columbite NiNb₂O₆ was studied in r2SCAN+U, with HSE06's ε∞, where its highest Γ-point phonon frequency including LO–TO splitting equals 885 1/cm and its zero-frequency birefringence equals 1.86.
Within r2SCAN, with HSE06's ε∞, AlTa₂O₆ (No. 136) is found to have a highest Γ-point phonon frequency including LO–TO splitting of 844 1/cm and a maximum principal refractive index n_max of 2.94.
Within r2SCAN, with HSE06's ε∞, YRuO₄ (No. 14) is found to have a highest Γ-point phonon frequency including LO–TO splitting of 779 1/cm and a maximum principal refractive index n_max of 2.78.
Within r2SCAN+U, with PBEsol+U's ε∞, FeTi2NbO8 (C2/m) is found to have a highest Γ-point phonon frequency including LO–TO splitting of 830 1/cm.
Na14Cu7Ti5Sn2O28 (C2/m) was studied in r2SCAN+U, with HSE06's ε∞, where its highest Γ-point phonon frequency including LO–TO splitting equals 678 1/cm and its zero-frequency birefringence equals 2.56.
CdVO₃ (No. 2) was studied in r2SCAN+U, with HSE06's ε∞, where its highest Γ-point phonon frequency including LO–TO splitting equals 827 1/cm and its maximum principal refractive index n_max equals 2.39.
Al₂VO₅ (No. 15) was studied in r2SCAN, with HSE06's ε∞, where its highest Γ-point phonon frequency including LO–TO splitting equals 932 1/cm and its zero-frequency birefringence equals 0.86.
Within r2SCAN, with HSE06's ε∞, Gd2ZrO5 (Cmcm) is found to have a highest Γ-point phonon frequency including LO–TO splitting of 758 1/cm and a zero-frequency birefringence of 0.77.
Within r2SCAN+U, with HSE06's ε∞, CuTiO₃ (No. 2) is found to have a highest Γ-point phonon frequency including LO–TO splitting of 838 1/cm and a zero-frequency birefringence of 1.75.
Within r2SCAN+U, with HSE06's ε∞, FeVO₄-IV is found to have a highest Γ-point phonon frequency including LO–TO splitting of 885 1/cm and a zero-frequency birefringence of 2.44.
CoSnNb₂O₈ (No. 12) was studied in r2SCAN+U, with HSE06's ε∞, where its highest Γ-point phonon frequency including LO–TO splitting equals 843 1/cm and its zero-frequency birefringence equals 7.60.
Within r2SCAN+U, with HSE06's ε∞, Be₃FeO₄ (No. 215) is found to have a highest Γ-point phonon frequency including LO–TO splitting of 954 1/cm and a wavenumber span over which the real part of the dielectric function ε1 is negative, within 770 to 1250 cm⁻¹ of 173 1/cm.
Within r2SCAN, with HSE06's ε∞, K₃Bi₃Ti₄V₂O₁₈ (No. 3) is found to have a highest Γ-point phonon frequency including LO–TO splitting of 944 1/cm.
Within r2SCAN+U, with HSE06's ε∞, monoclinic FeNbO₄ (No. 13) is found to have a highest Γ-point phonon frequency including LO–TO splitting of 844 1/cm.
Within r2SCAN+U, with HSE06's ε∞, NiSiO3 (R-3) is found to have a highest Γ-point phonon frequency including LO–TO splitting of 931 1/cm.
johannsenite (CaMnSi₂O₆) was studied in r2SCAN+U, with HSE06's ε∞, where its highest Γ-point phonon frequency including LO–TO splitting equals 1133 1/cm and its inverse effective dielectric constant (1/ε∞ − 1/ε_0) equals 0.225.
Cu(BF4)F (P4/n) was studied in r2SCAN+U+rVV10, with HSE06's ε∞, where its highest Γ-point phonon frequency including LO–TO splitting equals 1163 1/cm and its total hyperbolic bandwidth equals 216 1/cm.
Within r2SCAN+U, with HSE06's ε∞, TiV2O6 (Pmn21) is found to have a highest Γ-point phonon frequency including LO–TO splitting of 885 1/cm and a maximum principal refractive index n_max of 2.62.
Within r2SCAN+U, with HSE06's ε∞, Na₃CaFe₂(PO₄)₃ (No. 167) is found to have a highest Γ-point phonon frequency including LO–TO splitting of 1194 1/cm.
Within r2SCAN, with HSE06's ε∞, NaGdTi₂O₆ (No. 36) is found to have a highest Γ-point phonon frequency including LO–TO splitting of 895 1/cm.
BaSr3Mn4O12 (P-6m2) was studied in r2SCAN+U, with HSE06's ε∞, where its highest Γ-point phonon frequency including LO–TO splitting equals 798 1/cm and its maximum principal refractive index n_max equals 2.51.
NaBiFeNbO₆ (No. 146) was studied in r2SCAN+U, with HSE06's ε∞, where its highest Γ-point phonon frequency including LO–TO splitting equals 834 1/cm.
NaGdFe₂Ti₄O₁₂ (No. 105) was studied in r2SCAN+U, with HSE06's ε∞, where its highest Γ-point phonon frequency including LO–TO splitting equals 833 1/cm and its maximum principal refractive index n_max equals 2.35.
Within r2SCAN+U, with HSE06's ε∞, Na4SrFe3(PO4)4 (Pm) is found to have a highest Γ-point phonon frequency including LO–TO splitting of 1223 1/cm and an inverse effective dielectric constant (1/ε∞ − 1/ε_0) of 0.292.
Within r2SCAN+U, with HSE06's ε∞, BaMnAlF7 (C2/c) is found to have a highest Γ-point phonon frequency including LO–TO splitting of 691 1/cm and an inverse effective dielectric constant (1/ε∞ − 1/ε_0) of 0.361.
Within r2SCAN+U, with HSE06's ε∞, Ta₂V₄O₉ (No. 165) is found to have a highest Γ-point phonon frequency including LO–TO splitting of 709 1/cm.
Within r2SCAN+U, with HSE06's ε∞, antipovite (Cu₅O₂(PO₄)₂) is found to have a highest Γ-point phonon frequency including LO–TO splitting of 1199 1/cm and a zero-frequency birefringence of 0.5.
NiTiO3 (R3c) was studied in r2SCAN+U, with HSE06's ε∞, where its highest Γ-point phonon frequency including LO–TO splitting equals 800 1/cm and its maximum principal refractive index n_max equals 2.33.
Within r2SCAN+U, with HSE06's ε∞, LaGdCuTiO₆ (No. 1) is found to have a highest Γ-point phonon frequency including LO–TO splitting of 744 1/cm and a maximum principal refractive index n_max of 2.26.
Within r2SCAN, with HSE06's ε∞, BaRuO₄ (No. 14) is found to have a highest Γ-point phonon frequency including LO–TO splitting of 867 1/cm and a zero-frequency birefringence of 1.31.
Within r2SCAN+U, with HSE06's ε∞, Cr₂Ti₂O₇ (No. 2) is found to have a highest Γ-point phonon frequency including LO–TO splitting of 875 1/cm and a zero-frequency birefringence of 1.63.